{"compound": "Ti-Ni-Zn compound Ti4Ni3Zn", "space_group": "R-3m, rhombohedral", "method": "r2SCAN meta-GGA", "Ti 3d partial density of states at the Fermi level per eV per Ti atom": 1.12, "Ni 3d partial density of states at the Fermi level per eV per Ni atom": 0.53, "Zn 3d partial density of states at the Fermi level per eV per Zn atom": 0.022}
{"compound": "Zr-Nb-Ru compound Zr2NbRu3", "space_group": "Cmmm, orthorhombic", "method": "r2SCAN meta-GGA", "Zr 4d partial density of states at the Fermi level per eV per Zr atom": 0.31, "Nb 4d partial density of states at the Fermi level per eV per Nb atom": 0.85, "Ru 4d partial density of states at the Fermi level per eV per Ru atom": 0.67}
{"compound": "Ca8RhSn2", "space_group": "C2/m", "method": "r2SCAN meta-GGA", "Ca 3d partial density of states at the Fermi level per eV per Ca atom": 0.37, "Rh 4d partial density of states at the Fermi level per eV per Rh atom": 0.18, "Sn 5s partial density of states at the Fermi level per eV per Sn atom": 0.009, "Sn 5p partial density of states at the Fermi level per eV per Sn atom": 0.23}
{"compound": "Fe4SnP12 (iron tin phosphide)", "space_group": "Im-3, cubic", "method": "r2SCAN meta-GGA", "Fe 3d partial density of states at the Fermi level per eV per Fe atom": 0.42, "Sn 5s partial density of states at the Fermi level per eV per Sn atom": 0.044, "Sn 5p partial density of states at the Fermi level per eV per Sn atom": 0.040, "P 3p partial density of states at the Fermi level per eV per P atom": 0.079}
{"compound": "Ag-Zn compound Ag2Zn5", "space_group": "R-3m, rhombohedral", "method": "r2SCAN meta-GGA", "Ag 4d partial density of states at the Fermi level per eV per Ag atom": 0.026, "Zn 3d partial density of states at the Fermi level per eV per Zn atom": 0.004}
{"compound": "Ho-Rh-Ga compound Ho3Rh3Ga8", "space_group": "Immm, orthorhombic", "method": "r2SCAN meta-GGA", "Ho 5d partial density of states at the Fermi level per eV per Ho atom": 0.58, "Rh 4d partial density of states at the Fermi level per eV per Rh atom": 0.69, "Ga 4s partial density of states at the Fermi level per eV per Ga atom": 0.031, "Ga 4p partial density of states at the Fermi level per eV per Ga atom": 0.34}
{"compound": "La-Mg-In compound La3Mg7In4", "space_group": "C2/m, monoclinic", "method": "r2SCAN meta-GGA", "La 5d partial density of states at the Fermi level per eV per La atom": 0.75, "La 4f partial density of states at the Fermi level per eV per La atom": 0.066, "In 5s partial density of states at the Fermi level per eV per In atom": 0.020, "In 5p partial density of states at the Fermi level per eV per In atom": 0.36}
{"compound": "WMo2Cr", "space_group": "P4/mmm", "method": "r2SCAN meta-GGA", "W 5d partial density of states at the Fermi level per eV per W atom": 0.29, "Mo 4d partial density of states at the Fermi level per eV per Mo atom": 0.42, "Cr 3d partial density of states at the Fermi level per eV per Cr atom": 0.47}